Computed values

With DFT (r2SCAN), we obtain for Ba3Ag2Zn3 (Cmcm) an unscreened intraband plasma energy of 2.52 eV, a lowest principal unscreened plasma frequency of 1.98 eV, a lowest plasmon energy of 7.51 eV, a Q_LSP (−ε′/ε″) at 633 nm of 1.0, an α_s (opaque sample) of 32 % and a VLT (10 nm film) of 44 %.
Calculations on HfTi2Te (Pnma) with DFT (r2SCAN) yield a D(E_F) of 0.80 per eV per atom.